Computed values

Calculations on a Pd dopant on a Si site in zinc-blende Ge0.5Si0.5 with HSE yield a nearest-neighbour Pd–Ge distance, charge state +1 of 2.45 Å and a Pd dopant offset from the lattice site at q = +1 of 0.01 Å.